BaGe3Mg4 [No. 123], r2SCAN lattice parameters and atomic positions by HSE06 + Boltzmann transport with a constant mean free path (remark: the same calculation in r2SCAN missed its lab check; its Fermi surface is small, so slight doping could change this greatly; the mean Hall coefficient's sign depends on the scattering that is assumed) => ordinary weak-field Hall coefficient at 295 K (negative if electron-like) (field along a) 195 ×10⁻¹⁰ m³/C, ordinary weak-field Hall coefficient at 295 K (negative if electron-like) (field along c) -82.3 ×10⁻¹⁰ m³/C, ordinary weak-field Hall coefficient at 295 K (negative if electron-like) (averaged over directions) 103 ×10⁻¹⁰ m³/C
YIrGe [Pnma], r2SCAN structure, axes b < a < c by HSE06 + Boltzmann transport with a constant relaxation time (remark: the same calculation in r2SCAN missed its lab check on Hall coefficients for a constant mean free path; the mean Hall coefficient's sign depends on the scattering that is assumed) => ordinary weak-field Hall coefficient at 295 K (negative if electron-like) (field along a) 10.4 ×10⁻¹⁰ m³/C, ordinary weak-field Hall coefficient at 295 K (negative if electron-like) (field along b) 5.44 ×10⁻¹⁰ m³/C, ordinary weak-field Hall coefficient at 295 K (negative if electron-like) (field along c) -2.40 ×10⁻¹⁰ m³/C, ordinary weak-field Hall coefficient at 295 K (negative if electron-like) (averaged over directions) 4.49 ×10⁻¹⁰ m³/C
LaRhZn [No. 62], structure optimized with r2SCAN, axes chosen so that c > a > b by HSE06 + Boltzmann transport with a constant mean free path (remark: the same calculation in r2SCAN missed its lab check; a component's sign depends on the scattering that is assumed; so anisotropic that a polycrystal's value can lie far from the mean) => ordinary weak-field Hall coefficient at 295 K (negative if electron-like) (field along a) -8.45 ×10⁻¹⁰ m³/C, ordinary weak-field Hall coefficient at 295 K (negative if electron-like) (field along b) -3.55 ×10⁻¹⁰ m³/C, ordinary weak-field Hall coefficient at 295 K (negative if electron-like) (field along c) -1.11 ×10⁻¹⁰ m³/C, ordinary weak-field Hall coefficient at 295 K (negative if electron-like) (averaged over directions) -4.37 ×10⁻¹⁰ m³/C
α-C2Y, r2SCAN lattice parameters and atomic positions by HSE06 + Boltzmann transport with a constant mean free path (remark: the same calculation in r2SCAN missed its lab check) => ordinary weak-field Hall coefficient at 295 K (negative if electron-like) (field along a) -2.60 ×10⁻¹⁰ m³/C, ordinary weak-field Hall coefficient at 295 K (negative if electron-like) (field along c) -2.06 ×10⁻¹⁰ m³/C, ordinary weak-field Hall coefficient at 295 K (negative if electron-like) (averaged over directions) -2.42 ×10⁻¹⁰ m³/C
Cd2Lu [No. 191], r2SCAN lattice parameters and atomic positions by r²SCAN with spin–orbit coupling + Boltzmann transport with a constant relaxation time (remark: the same calculation in r2SCAN missed its lab check on Hall coefficients for a constant mean free path; the lattice has imaginary phonons at 295 K in one or more functionals; the mean Hall coefficient's sign depends on the scattering that is assumed) => ordinary weak-field Hall coefficient at 295 K (negative if electron-like) (field along a) -1.04 ×10⁻¹⁰ m³/C, ordinary weak-field Hall coefficient at 295 K (negative if electron-like) (field along c) 2.71 ×10⁻¹⁰ m³/C, ordinary weak-field Hall coefficient at 295 K (negative if electron-like) (averaged over directions) 0.210 ×10⁻¹⁰ m³/C
CaCu2Ge2 [No. 139], r2SCAN lattice parameters and atomic positions by PBEsol + Boltzmann transport with a constant mean free path (remark: the same calculation in r2SCAN missed its lab check) => ordinary weak-field Hall coefficient at 295 K (negative if electron-like) (field along a) 1.49 ×10⁻¹⁰ m³/C, ordinary weak-field Hall coefficient at 295 K (negative if electron-like) (field along c) 0.175 ×10⁻¹⁰ m³/C, ordinary weak-field Hall coefficient at 295 K (negative if electron-like) (averaged over directions) 1.05 ×10⁻¹⁰ m³/C
B2OsSc [No. 62], structure optimized with r2SCAN, axes chosen so that c > a > b by HSE06 + Boltzmann transport with a constant mean free path (remark: the same calculation in r2SCAN missed its lab check) => ordinary weak-field Hall coefficient at 295 K (negative if electron-like) (field along a) -20.7 ×10⁻¹⁰ m³/C, ordinary weak-field Hall coefficient at 295 K (negative if electron-like) (field along b) 11.5 ×10⁻¹⁰ m³/C, ordinary weak-field Hall coefficient at 295 K (negative if electron-like) (field along c) 8.70 ×10⁻¹⁰ m³/C, ordinary weak-field Hall coefficient at 295 K (negative if electron-like) (averaged over directions) -0.170 ×10⁻¹⁰ m³/C
GeNi2P [No. 57], r2SCAN-relaxed structure, c < b < a by LAK + Boltzmann transport with a constant relaxation time (remark: the same calculation in r2SCAN missed its lab check on Hall coefficients for a constant mean free path) => ordinary weak-field Hall coefficient at 295 K (negative if electron-like) (field along a) 0.823 ×10⁻¹⁰ m³/C, ordinary weak-field Hall coefficient at 295 K (negative if electron-like) (field along b) 0.167 ×10⁻¹⁰ m³/C, ordinary weak-field Hall coefficient at 295 K (negative if electron-like) (field along c) -1.30 ×10⁻¹⁰ m³/C, ordinary weak-field Hall coefficient at 295 K (negative if electron-like) (averaged over directions) -0.104 ×10⁻¹⁰ m³/C
hexagonal Mg2Ni [P6222], r2SCAN structure by LAK + Boltzmann transport with a constant relaxation time (remark: the same calculation in r2SCAN missed its lab check on Hall coefficients for a constant mean free path; the mean Hall coefficient's sign depends on the scattering that is assumed) => ordinary weak-field Hall coefficient at 295 K (negative if electron-like) (field along a) 1.98 ×10⁻¹⁰ m³/C, ordinary weak-field Hall coefficient at 295 K (negative if electron-like) (field along c) 0.480 ×10⁻¹⁰ m³/C, ordinary weak-field Hall coefficient at 295 K (negative if electron-like) (averaged over directions) 1.48 ×10⁻¹⁰ m³/C
Ni5P3Sr [No. 63], r²SCAN geometry, a < c < b setting by r²SCAN with spin–orbit coupling + Boltzmann transport with a constant relaxation time (remark: the same calculation in r2SCAN missed its lab check on Hall coefficients for a constant mean free path; a component's sign depends on the scattering that is assumed) => ordinary weak-field Hall coefficient at 295 K (negative if electron-like) (field along a) 3.77 ×10⁻¹⁰ m³/C, ordinary weak-field Hall coefficient at 295 K (negative if electron-like) (field along b) 0.384 ×10⁻¹⁰ m³/C, ordinary weak-field Hall coefficient at 295 K (negative if electron-like) (field along c) 2.91 ×10⁻¹⁰ m³/C, ordinary weak-field Hall coefficient at 295 K (negative if electron-like) (averaged over directions) 2.35 ×10⁻¹⁰ m³/C
Ti5Al2C3 [R-3m], r2SCAN structure by HSE06 + Boltzmann transport with a constant mean free path (remark: the same calculation in r2SCAN missed its lab check; so anisotropic that a polycrystal's value can lie far from the mean) => ordinary weak-field Hall coefficient at 295 K (negative if electron-like) (field along a) -4.64 ×10⁻¹⁰ m³/C, ordinary weak-field Hall coefficient at 295 K (negative if electron-like) (field along c) 3.08 ×10⁻¹⁰ m³/C, ordinary weak-field Hall coefficient at 295 K (negative if electron-like) (averaged over directions) -2.07 ×10⁻¹⁰ m³/C
B2LaRu3 [No. 191], r2SCAN lattice parameters and atomic positions by r²SCAN with spin–orbit coupling + Boltzmann transport with a constant relaxation time (remark: the same calculation in r2SCAN missed its lab check on Hall coefficients for a constant mean free path) => ordinary weak-field Hall coefficient at 295 K (negative if electron-like) (field along a) 1.23 ×10⁻¹⁰ m³/C, ordinary weak-field Hall coefficient at 295 K (negative if electron-like) (field along c) 0.181 ×10⁻¹⁰ m³/C, ordinary weak-field Hall coefficient at 295 K (negative if electron-like) (averaged over directions) 0.883 ×10⁻¹⁰ m³/C
NiSc3Si3 [No. 12], structure optimized with r2SCAN, axes chosen so that c > a > b by r²SCAN + Boltzmann transport with a constant relaxation time (remark: this method missed its lab check on Hall coefficients for a constant mean free path) => ordinary weak-field Hall coefficient at 295 K (negative if electron-like) (averaged over directions) 3.99 ×10⁻¹⁰ m³/C
MgPd2 [No. 62], structure optimized with r2SCAN, axes chosen so that c > a > b by r²SCAN + Boltzmann transport with a constant mean free path (remark: this method missed its lab check; so anisotropic that a polycrystal's value can lie far from the mean) => ordinary weak-field Hall coefficient at 295 K (negative if electron-like) (field along a) -5.59 ×10⁻¹⁰ m³/C, ordinary weak-field Hall coefficient at 295 K (negative if electron-like) (field along b) -2.00 ×10⁻¹⁰ m³/C, ordinary weak-field Hall coefficient at 295 K (negative if electron-like) (field along c) -1.99 ×10⁻¹⁰ m³/C, ordinary weak-field Hall coefficient at 295 K (negative if electron-like) (averaged over directions) -3.19 ×10⁻¹⁰ m³/C
CaTl3 [Pm-3m], r2SCAN structure by HSE06 + Boltzmann transport with a constant mean free path (remark: the same calculation in r2SCAN missed its lab check) => ordinary weak-field Hall coefficient at 295 K (negative if electron-like) -1.44 ×10⁻¹⁰ m³/C
La2Pd2In [P4/mbm], r2SCAN structure by HSE06 + Boltzmann transport with a constant relaxation time (remark: the same calculation in r2SCAN missed its lab check on Hall coefficients for a constant mean free path; the mean Hall coefficient's sign depends on the scattering that is assumed) => ordinary weak-field Hall coefficient at 295 K (negative if electron-like) (field along a) 0.110 ×10⁻¹⁰ m³/C, ordinary weak-field Hall coefficient at 295 K (negative if electron-like) (field along c) 0.020 ×10⁻¹⁰ m³/C, ordinary weak-field Hall coefficient at 295 K (negative if electron-like) (averaged over directions) 0.080 ×10⁻¹⁰ m³/C
BaAg2Sn2 [I4/mmm], r2SCAN structure by HSE06 + Boltzmann transport with a constant mean free path (remark: the same calculation in r2SCAN missed its lab check) => ordinary weak-field Hall coefficient at 295 K (negative if electron-like) (field along a) 0.884 ×10⁻¹⁰ m³/C, ordinary weak-field Hall coefficient at 295 K (negative if electron-like) (field along c) -0.441 ×10⁻¹⁰ m³/C, ordinary weak-field Hall coefficient at 295 K (negative if electron-like) (averaged over directions) 0.442 ×10⁻¹⁰ m³/C
PdSc [No. 221], r2SCAN lattice parameters and atomic positions by PBEsol + Boltzmann transport with a constant mean free path (remark: the same calculation in r2SCAN missed its lab check) => ordinary weak-field Hall coefficient at 295 K (negative if electron-like) -0.605 ×10⁻¹⁰ m³/C
IrPSr [No. 198], r2SCAN lattice parameters and atomic positions by r²SCAN with spin–orbit coupling + Boltzmann transport with a constant relaxation time (remark: the same calculation in r2SCAN missed its lab check on Hall coefficients for a constant mean free path) => ordinary weak-field Hall coefficient at 295 K (negative if electron-like) 10.9 ×10⁻¹⁰ m³/C
Cu4Nb5Si4 [No. 87], r2SCAN lattice parameters and atomic positions by r²SCAN with spin–orbit coupling + Boltzmann transport with a constant mean free path (remark: the same calculation in r2SCAN missed its lab check) => ordinary weak-field Hall coefficient at 295 K (negative if electron-like) (field along a) 1.47 ×10⁻¹⁰ m³/C, ordinary weak-field Hall coefficient at 295 K (negative if electron-like) (field along c) -7.37 ×10⁻¹⁰ m³/C, ordinary weak-field Hall coefficient at 295 K (negative if electron-like) (averaged over directions) -1.48 ×10⁻¹⁰ m³/C
RhSn2 [No. 64], relaxed using the r2SCAN functional, b the shortest axis and a the longest by HSE06 + Boltzmann transport with a constant relaxation time (remark: the same calculation in r2SCAN missed its lab check on Hall coefficients for a constant mean free path; so anisotropic that a polycrystal's value can lie far from the mean) => ordinary weak-field Hall coefficient at 295 K (negative if electron-like) (field along a) -2.54 ×10⁻¹⁰ m³/C, ordinary weak-field Hall coefficient at 295 K (negative if electron-like) (field along b) 7.11 ×10⁻¹⁰ m³/C, ordinary weak-field Hall coefficient at 295 K (negative if electron-like) (field along c) 5.07 ×10⁻¹⁰ m³/C, ordinary weak-field Hall coefficient at 295 K (negative if electron-like) (averaged over directions) 3.21 ×10⁻¹⁰ m³/C
Rh3Ti [No. 221], r2SCAN lattice parameters and atomic positions by r²SCAN + Boltzmann transport with a constant mean free path (remark: this method missed its lab check) => ordinary weak-field Hall coefficient at 295 K (negative if electron-like) 1.38 ×10⁻¹⁰ m³/C
YAg2 [I4/mmm], r2SCAN structure by HSE06 + Boltzmann transport with a constant relaxation time (remark: the same calculation in r2SCAN missed its lab check on Hall coefficients for a constant mean free path) => ordinary weak-field Hall coefficient at 295 K (negative if electron-like) (field along a) -3.67 ×10⁻¹⁰ m³/C, ordinary weak-field Hall coefficient at 295 K (negative if electron-like) (field along c) 1.15 ×10⁻¹⁰ m³/C, ordinary weak-field Hall coefficient at 295 K (negative if electron-like) (averaged over directions) -2.06 ×10⁻¹⁰ m³/C
AlHfPt [No. 190], r2SCAN lattice parameters and atomic positions by r²SCAN + Boltzmann transport with a constant mean free path (remark: this method missed its lab check; so anisotropic that a polycrystal's value can lie far from the mean) => ordinary weak-field Hall coefficient at 295 K (negative if electron-like) (field along a) 3.36 ×10⁻¹⁰ m³/C, ordinary weak-field Hall coefficient at 295 K (negative if electron-like) (field along c) 21.9 ×10⁻¹⁰ m³/C, ordinary weak-field Hall coefficient at 295 K (negative if electron-like) (averaged over directions) 9.54 ×10⁻¹⁰ m³/C